Calculated properties

CuAsO<sub>2</sub> in P-1, sheet, 1 layer
functional: sX-LDA
electron affinity χ: 2.7 eV

MgCu2SiS2Se2 in Fmm2, (110) surface, 11.0 Å film
functional: DFT-PBEsol
electron affinity χ: 4.4 eV

PdF<sub>4</sub>, (100) film, about 12 Å thick, with Br for the outermost F
functional: HISS
remark: doubtful: this k-mesh is coarse for a metal
electron affinity χ: 7.6 eV

SbSeCl in R-3m, sheet, 3 layers
functional: r2SCAN+D4
remark: doubtful
electron affinity χ: 5.3 eV